DFT results

NiO (nickel oxide) [I4/mmm], moments aligned ↑↑↓ / r2SCAN+rVV10 (remark: doubtful) / relative energy E_rel (ferromagnetic start = 0): -120.4 meV per Ni atom